- Ti2Ge (I4/mcm, tetragonal), Al_Ge, site fraction 1/8: PBEsol density of states within about 0.4 eV of the Fermi level 0.743 states/eV per atom
- Sn3Si3CGe5 (Cm, monoclinic), Va_Sn⁰ (next to 1 C), supercell of 36 atoms: r²SCAN-L density of states within about 0.4 eV of the Fermi level 0.193 states/eV per atom
- Y2Co2Zn (Immm, orthorhombic): PBEsol (remark: doubtful: it relaxed to a cell whose proportions differ from the given one's by over 8%) density of states within about 0.4 eV of the Fermi level 0.823 states/eV per atom
- BaPd6Sb4 (P-6m2, hexagonal): r2SCAN density of states within about 0.4 eV of the Fermi level 0.464 states/eV per atom
- SrPdSi (P213, cubic): LDA density of states within about 0.4 eV of the Fermi level 0.320 states/eV per atom
- UIrSn (P-62m, hexagonal): HSE06 density of states within about 0.4 eV of the Fermi level 0.256 states/eV per atom, spin polarisation near the Fermi level 30.66 %, largest spin moment on one atom 1.970 μB
- Y2Pt6P (C2/m, monoclinic), P_i⁰, supercell of 36 atoms: HSE06 density of states within about 0.4 eV of the Fermi level 0.321 states/eV per atom
- CuHf2Bi3 (P-4m2, tetragonal): optB88-vdW density of states within about 0.4 eV of the Fermi level 0.570 states/eV per atom